With SG4, we obtain for the (100) surface plane of ordered Ta$_{0.5}$Nb$_{1.5}$C [#31] (9.2 Å film) a theoretical energy gap of 0.00 eV.
Calculations on the (11$\bar{2}$0) surface plane of SrCa$_2$N$_2$ [#164] (11.8 Å film) with HSE06 yield a theoretical energy gap of 1.38 eV.
With HSE06, we obtain for the (010) surface of HgZnS2 [Pna21] (15.9 Å film) a theoretical energy gap of 2.14 eV.
Calculations on Y$_3$LuW$_4$N$_{12}$ [#5] with PBEsol yield a theoretical energy gap of 2.30 eV.
With HSE06+D3, we obtain for a sheet of GaS2 [P-1] (2 layers) a theoretical energy gap of 2.24 eV.
With HSE12, we obtain for the (010) surface plane of Mg$_3$LaY$_2$Ir$_3$ [#38] (12.5 Å film) a theoretical energy gap of 0.00 eV.
Experimentally, bulk Nb2Pt (P42/mnm) has a band gap of 0 eV (a metal, no gap). With HISS, we obtain for the (101) surface plane of Nb$_2$Pt [#140] (12.0 Å film) a theoretical energy gap of 0.00 eV.
With HSE06, we obtain for Zn4SSePo2 [I-42m] a theoretical energy gap of 1.02 eV.